DFT results

compound, space group, case, method, remark, result
WSn3Te8, "P-6m2, hexagonal", on the lattice of WMo3Te8, r2SCAN, -, N(E) within ~0.4 eV of EF 0.562 states/eV per atom
Ti2C, Fd-3m, +0.5% biaxial strain in the (001) plane, PBEsol, -, N(E) within ~0.4 eV of EF 0.528 states/eV per atom; strain energy 0.378 meV/atom; mean biaxial stress (tension positive) 1.012 GPa
CoAuAg2, "Pmm2, orthorhombic", no spin, PBEsol, doubtful, N(E) within ~0.4 eV of EF 1.181 states/eV per atom
manganese aluminium boride MAB phase, "Cmmm, orthorhombic", no spin, LDA, -, N(E) within ~0.4 eV of EF 0.649 states/eV per atom
ZrTiNb4N6, "C2, monoclinic", +1.6% biaxial strain in the (001) plane, rev-vdW-DF2, -, N(E) within ~0.4 eV of EF 0.394 states/eV per atom
GeC, Pm, +2% uniaxial strain along [100], PBE, -, N(E) within ~0.4 eV of EF 0.253 states/eV per atom; strain energy 2.772 meV/atom; axial stress under uniaxial loading (tensile positive) 3.519 GPa
RuFe2Pt, P4/mmm, -, r2SCAN, -, N(E) within ~0.4 eV of EF 0.688 states/eV per atom; maximum local spin moment 3.088 Bohr magnetons
WMoN2, "P3m1, trigonal", +1.5% biaxial strain in the (0001) plane, r2SCAN, -, N(E) within ~0.4 eV of EF 0.378 states/eV per atom
TaMo3S6Se2, "Pm, monoclinic", "+2% biaxial strain in the (001) plane, other dimensions held", GFN1-xTB (tight binding), -, N(E) within ~0.4 eV of EF 0.342 states/eV per atom
IrNi3Si8, "R-3m, rhombohedral", +2.4% biaxial strain in the (0001) plane, rev-vdW-DF2, -, N(E) within ~0.4 eV of EF 0.291 states/eV per atom
IrMoO5, "Pmma, orthorhombic", -, optB88-vdW, -, N(E) within ~0.4 eV of EF 0.402 states/eV per atom
CuMnSeTe, "Fmm2, orthorhombic", -, PBE, not the ground state; doubtful, N(E) within ~0.4 eV of EF 0.692 states/eV per atom
CeYNi6B4, "P6/mmm, hexagonal", -, PBEsol, -, N(E) within ~0.4 eV of EF 0.919 states/eV per atom; spin polarization near the Fermi level 15.97 %; maximum local spin moment 0.334 Bohr magnetons
Sn3C2Ge, "P3m1, trigonal", at 8 GPa, PBEsol, -, N(E) within ~0.4 eV of EF 0.179 states/eV per atom
SiC (carborundum), "P3m1, trigonal", -, PBEsol, -, N(E) within ~0.4 eV of EF 0.086 states/eV per atom
NbSiC2, "P3m1, trigonal", -, PBE+SOC, -, N(E) within ~0.4 eV of EF 0.410 states/eV per atom